Simulation summary

With DD-RSH-CAM, we obtain for a lead-on-niobium substitution (Pb_Nb) in B-niobia (remark: a charge may not be stable; this method missed its lab check on levels) a zero-phonon transition energy for electron capture by the q = 0 defect of 3.01 eV, a structural relaxation energy after a defect of charge 0 captures an electron of 1.56 eV, a mean phonon energy of the q → q − 1 electron-capture transition with q = 0 of 50 meV, a Huang–Rhys factor S (lower bound, electron capture, q = 0) of 31.4, a classical CC-diagram barrier to nonradiative electron trapping by a defect of charge 0 of 0.34 eV and a free-to-bound emission peak (radiative electron capture, initial q = 0) of 1.45 eV.

Calculations on Sc on Ga's site next to interstitial N in wurtzite GaN (space group P63mc) (net spin 1 μB at charge +2 and 2 μB at charge +1) with r2SCAN (remark: the carrier changes its orbital on the way; one charge would lose its carrier to a band; such barriers missed their lab check, and real ones can be far lower) yield a classical hole trapping barrier from configuration-coordinate potential energy curves, defect charge +1 before capture of 0.33 eV.